monazite-type calcium selenate, neutral Li interstitial (Li_i), 24-atom simulation cell by AM05 => total magnetization of the cell 1 μB, highest spin magnetic moment among all atomic sites 0.282 μB
Tc2P3 (C2/m), (100) surface, 5.1 Å film by r2SCAN meta-GGA => E_surf 1.12 J/m2
full-Heusler AlCo2Mn, As atom occupying an Al lattice site (As_Al), site fraction 1/8 by r²SCAN+rVV10 => density of states within about 0.4 eV of the Fermi energy 0.578 states/eV per atom, spin polarization P close to the Fermi level 36.65 %, total magnetization of the cell 34.52 μB, highest spin magnetic moment among all atomic sites 3.023 μB
Pb4MgTe2SSe2 (I4mm) by r2SCAN meta-GGA => V/N 30.1 Å³ per atom